[HSE06] Cu1 Mn1 Rb1 Se2 (space group I4̄m2, no. 119): theoretical minimum direct band gap = 2.63 eV
[r²SCAN] In4 Mg15 Sn1 (space group P4/mmm, no. 123): theoretical bandgap = 0.0 eV